reaction Mo(CH2CHCH2)Cp(CO)2* → Mo(CH2CCH2)Cp(CO)2* + H* on Mo(321) precovered with 10.8 NH per nm², periodic surface cell of 1.67 square nanometres by optB88-vdW//rev-vdW-DF2 (remark: the same calculation in rev-vdW-DF2 missed its lab check on clean surfaces' barriers) → transition-state energy relative to the gas-phase reactant 0.32 eV
elementary step CH3CH(CH3)OH* → CH3CH(CH3)O* + H* on the Ru(0001) surface precovered by 3.1 Me-amd nm⁻², 1.59 nm² cell, Me-amd: N,N'-dimethylacetamidinate by RPBE//rev-vdW-DF2 → transition-state energy relative to the gas-phase reactant 2.36 eV